Computed values

According to mBEEF, the (110) face of Y-Zn-Al compound Y2ZnAl [Fm-3m] (7.5 Å slab) has a computed energy band gap of 0.00 eV.